Calculated properties

According to PBE+D3(BJ), bromine on the selenium site (Br$_{Se}$) (site 1 of 3) in trigonal Mo1 Se3 Te1 W1 (space group #156) (1/12 substitution) (remark: doubtful) has a total spin magnetic moment of the cell of 0.117 μB and a largest local magnetic moment (spin contribution) of 0.031 μB.
At the MACE-MPA-0 (machine-learned potential) level, B2 LiMg shows a K$_0$ of 24 GPa.
According to HSE06 hybrid DFT, a two-dimensional crystal of Pb1 Sb2 Te4 has an electron affinity of 4.2 eV.
According to WC, a neutral nitrogen vacancy (V$_{N}$) (site 8 of 8) in monoclinic Ge3 N8 Si3 (space group #9) (pure-element reservoirs, 28-atom supercell) (remark: doubtful: it includes the strain energy of another functional's geometry) has an E$_{form}$ of 4.6 eV.
According to HSE06@PBE, anatase-type ZrO$_2$ has a computed band gap of 5.8 eV. As measured, ZrO2 (phase not stated) has a band gap of 5.8 eV (gate oxide).
According to r2SCAN meta-GGA, tetragonal Nb1 O6 Sr2 Ti1 (space group #123) has a lattice parameter along the a axis of 5.616 angstrom, a c lattice constant of 3.985 angstrom, a mass per unit volume of 5.445 g/cc, a mean nearest-neighbour distance of 2.148 angstrom and an average bond length from Sr to its 12 closest atoms of 2.811 angstrom.
According to optB88-vdW, bromine on the selenium site (Br$_{Se}$) in trigonal Nb2 S3 Se1 (space group #156) (1/4 substitution) (remark: doubtful: it includes the strain energy of another functional's geometry) has a substitution energy E$_{sub}$ of -0.9 eV.
At the DFT-LDA level, cadmium on the gallium site (Cd$_{Ga}$) (next to 1 P and 3 Sb) in rhombohedral Ga2 P1 Sb1 (space group #160) (7.14% Cd-doped) shows a density of states within about 0.4 eV of the Fermi energy of 0.131 states/eV per atom.